crystal, symmetry, method, lowest q = 0 optical phonon frequency ν_opt (minus sign if imaginary) [1/cm]
tetragonal Ag8 Sc1 Ta1, "P4/m, #83", HSE06, 81.34